DFT results

| formula | space group | case | functional | remark | result |
|---|---|---|---|---|---|
| orthorhombic Cr<sub>3</sub>Au<sub>5</sub> | Cmmm, orthorhombic | - | MS1 | not the ground state | density of states within about 0.2 eV of the Fermi level 0.564 states/eV per atom; spin polarisation near the Fermi level 39.84 %; largest spin moment on one atom 3.847 μB |
| hexagonal LaZnAl | P6<sub>3</sub>mc, hexagonal | under +1.12% shear between [11-20] and [1-100] | PBEsol | doubtful: the average over energy may be far from the value at the Fermi level itself, and can even change the other way | density of states within about 0.2 eV of the Fermi level 0.268 states/eV per atom |
| trigonal Y<sub>3</sub>PSb<sub>2</sub> | P-3m1, trigonal | (0001)-plane biaxial strain: +1.5%, cell clamped out of plane | AM05 | - | density of states within about 0.2 eV of the Fermi level 0.178 states/eV per atom; energy relative to the unstrained cell 6.035 meV/atom; mean in-plane stress, positive in tension 2.327 GPa |
| VOCl (vanadium(III) oxychloride) | - | two-dimensional (2D) nanosheet, +2.4% in-plane biaxial strain | PBEsol | - | density of states within about 0.2 eV of the Fermi level 0.775 states/eV per atom; spin polarisation near the Fermi level 99.74 %; largest spin moment on one atom 1.803 μB; energy relative to the unstrained cell 11.20 meV/atom; mean in-plane stress, positive in tension 3.664 N/m |
| HfNb2Sn | P21/m | - | r2SCAN | - | density of states within about 0.2 eV of the Fermi level 0.804 states/eV per atom |
| orthorhombic CrGeO<sub>3</sub> | Pmma, orthorhombic | without spin polarization | rVV10 | - | density of states within about 0.2 eV of the Fermi level 0.539 states/eV per atom; energy relative to the ferromagnetic start 63.50 meV per Cr atom |
| PdAu2Zn2 | R-3m | - | r2SCAN | - | density of states within about 0.2 eV of the Fermi level 0.221 states/eV per atom |
| tetragonal Mg<sub>4</sub>CrSTe<sub>4</sub> | I-4, tetragonal | - | rVV10+SOC | - | density of states within about 0.2 eV of the Fermi level 0.260 states/eV per atom; largest spin moment on one atom 3.648 μB; largest orbital moment on one atom, in size 0.016 μB |
| tetragonal MoAl<sub>8</sub> | I4/mmm, tetragonal | - | r2SCAN | - | density of states within about 0.2 eV of the Fermi level 0.471 states/eV per atom |
| Pd3Zn | Cmmm | - | TM | - | density of states within about 0.2 eV of the Fermi level 0.834 states/eV per atom; mean Fermi velocity 3.826 10⁵ m/s |
| tetragonal Nb<sub>5</sub>W<sub>4</sub> | I4/mmm, tetragonal | -1.5% isotropic strain within the (001) plane | LAK | - | density of states within about 0.2 eV of the Fermi level 0.752 states/eV per atom |
| Co2Ag3Ni3 | Amm2 | - | SCAN+rVV10 | - | density of states within about 0.2 eV of the Fermi level 0.638 states/eV per atom; spin polarisation near the Fermi level -54.78 %; largest spin moment on one atom 2.002 μB |
| hexagonal CaIn<sub>2</sub> | P6<sub>3</sub>/mmc, hexagonal | - | LAK | - | density of states within about 0.2 eV of the Fermi level 0.118 states/eV per atom |
| orthorhombic TiNb<sub>3</sub>CrN<sub>5</sub> | Imm2, orthorhombic | - | r2SCAN | - | density of states within about 0.2 eV of the Fermi level 0.503 states/eV per atom; spin polarisation near the Fermi level 18.46 %; largest spin moment on one atom 2.839 μB |
| hexagonal LaLi<sub>3</sub>Al<sub>2</sub> | P6/mmm, hexagonal | - | HSE06 | - | density of states within about 0.2 eV of the Fermi level 0.508 states/eV per atom |
| hexagonal NiAuPd<sub>3</sub>Al | P-6m2, hexagonal | - | HSE06 | - | density of states within about 0.2 eV of the Fermi level 0.266 states/eV per atom |
| rhombohedral LaLuAsBi | R3m, rhombohedral | - | WC | - | density of states within about 0.2 eV of the Fermi level 0.179 states/eV per atom; mean Fermi velocity 5.816 10⁵ m/s |
| BaBiF6 | C2/m | on the lattice of CaBiF6 | MS-PBEl | - | density of states within about 0.2 eV of the Fermi level 0.534 states/eV per atom |
| rhombohedral CoAgCu<sub>3</sub> | R3m, rhombohedral | (0001)-plane biaxial strain: -3%, cell clamped out of plane | PBEsol | - | density of states within about 0.2 eV of the Fermi level 0.549 states/eV per atom; spin polarisation near the Fermi level -42.93 %; largest spin moment on one atom 1.465 μB; energy relative to the unstrained cell 31.36 meV/atom; mean in-plane stress, positive in tension -14.47 GPa |
| Ta7In | Cmmm | - | HSE06 | - | density of states within about 0.2 eV of the Fermi level 0.581 states/eV per atom |
| tetragonal Ni<sub>3</sub>Ga | I4/mmm, tetragonal | +0.75% uniaxial strain parallel to [110] | r2SCAN | doubtful: the average over energy may be far from the value at the Fermi level itself, and can even change the other way | density of states within about 0.2 eV of the Fermi level 1.298 states/eV per atom |
| rhombohedral IrCo<sub>3</sub>Ag | R3m, rhombohedral | - | BEEF-vdW | - | density of states within about 0.2 eV of the Fermi level 1.131 states/eV per atom; spin polarisation near the Fermi level -52.13 %; largest spin moment on one atom 1.842 μB |
| hexagonal MoN (molybdenum mononitride) | P6<sub>3</sub>/mmc, hexagonal | - | PBEsol | - | density of states within about 0.2 eV of the Fermi level 0.380 states/eV per atom |
| hexagonal Mo<sub>3</sub>Co<sub>2</sub>Cu<sub>3</sub> | P-62m, hexagonal | - | PBEsol | - | density of states within about 0.2 eV of the Fermi level 1.030 states/eV per atom |
| monoclinic Pd<sub>6</sub>Pt | C2/m, monoclinic | - | r²SCAN+rVV10 | - | density of states within about 0.2 eV of the Fermi level 1.965 states/eV per atom |
| tetragonal SrRh<sub>4</sub>P<sub>3</sub> | P4/mmm, tetragonal | under +2.4% shear between [110] and [001] | r2SCAN | - | density of states within about 0.2 eV of the Fermi level 0.328 states/eV per atom; energy relative to the unstrained cell 1.212 meV/atom; shear stress 1.012 GPa |
| ZrNi2Cu | I4/mmm | on the lattice of ZrPd2Cu | MS2 | - | density of states within about 0.2 eV of the Fermi level 0.474 states/eV per atom; mean Fermi velocity 4.091 10⁵ m/s; largest spin moment on one atom 0.000 μB |
| tetragonal BaAg<sub>2</sub>AlSe<sub>4</sub> | I-42m, tetragonal | using the BaAg<sub>2</sub>InSe<sub>4</sub> cell parameters | r2SCAN | - | density of states within about 0.2 eV of the Fermi level 0.395 states/eV per atom |
| MgCuSTe | P4/mmm | - | HSE06 | - | density of states within about 0.2 eV of the Fermi level 0.285 states/eV per atom |
| tetragonal Mn<sub>3</sub>Fe<sub>3</sub>Co<sub>2</sub>Pd<sub>2</sub> | P4mm, tetragonal | - | BEEF-vdW | - | density of states within about 0.2 eV of the Fermi level 0.857 states/eV per atom; spin polarisation near the Fermi level -20.59 %; largest spin moment on one atom 3.611 μB |
| monoclinic TiNbNiAl₅ | P2 | - | MS-PBEl | - | density of states within about 0.2 eV of the Fermi level 0.666 states/eV per atom |
| tetragonal WFe<sub>2</sub>Ni | P4/mmm, tetragonal | +1.6% isotropic strain within the (001) plane | PBEsol | - | density of states within about 0.2 eV of the Fermi level 0.959 states/eV per atom; mean Fermi velocity 2.330 10⁵ m/s; spin polarisation near the Fermi level -27.47 %; largest spin moment on one atom 0.957 μB; orbital moment of the most magnetic element 0.033 μB; energy relative to the unstrained cell 5.820 meV/atom |